First-principles data

GGA-PBE predicts that a D022-Ga3Ti(1 0 0) slab (5.7 Å thick film) has an electronic density of states near the Fermi level (within about 0.2 eV) of 0.882 states/eV per atom.